SiO<sub>2</sub> film on the Si(111) substrate, Si atom (bonded to 1 H at 1.53 Å, 1 O at 1.72 Å and 3 Si at 2.33 to 2.50 Å; bonded to the added H; 0.4 Å into the Si from the interface) at interstitial H (charge -1; 0.5 Å into the amorphous SiO2 from the interface) in a stack / r²SCAN ΔSCF on HSE06 geometries (remark: atoms' shifts narrowly missed their lab check; one small model of the interface; the frozen core made Si's shifts 12% too large in test molecules) / Si 2p BE shift vs. the same atom without the defect -0.93 eV
Si, complex of substitutional Pt and O at an interstitial site, charge 0, atom: Si with 1 O at 1.62 Å, 1 Pt at 2.31 Å and 2 Si at 2.34 Å, 1.6 Å from the defect / r²SCAN ΔSCF (remark: such values missed their lab check; one k-point can split like atoms by about 0.3 eV; the frozen core may make Si's shifts 10 to 20% too large) / ΔBE(Si 2p) vs. defect-free bulk 0.65 eV / Si 2p initial-state CLS vs. defect-free bulk 0.48 eV / core-hole screening component of the silicon 2p XPS chemical shift vs. the defect-free crystal 0.17 eV
nitrided SiO<sub>2</sub>/4H-SiC (polar faces), Si atom (bonded to 2 O at 1.61 to 1.66 Å, 1 N at 1.75 Å and 1 Si at 2.45 Å; 1.4 Å from the defect's centre; 1.3 Å into the amorphous SiO2 from the interface at the Si face (0001) of 4H-SiC) at an O vacancy (charge 0; 0.9 Å into the amorphous SiO2 from the interface at the Si face (0001) of 4H-SiC) in a stack / r²SCAN ΔSCF on HSE06 geometries (remark: atoms' shifts narrowly missed their lab check; one small model of the interface; the frozen core made Si's shifts 12% too large in test molecules; includes this model's interface dipole) / Si 2p XPS chemical shift from the mean binding energy in the defect-free 4H-SiC interior 1.11 eV